formula & case & theory & ¹³C Fermi contact term a [MHz] & b(¹³C) (where A∥ = a + 2b) [MHz] & Voronoi spin population of the atom [electrons] \\
\hline
4H-SiC & Ru$_{i}$, 4H polytype, charge +1, spin 1/2, about Cs symmetry, nucleus: C with 4 Si at 1.84 to 2.02 Å and 1 Ru at 2.21 Å, 2.21 Å from the atom with the most spin & DD-PBE0 on HSE06 geometries & 12.9 & 3.12 & 0.031 \\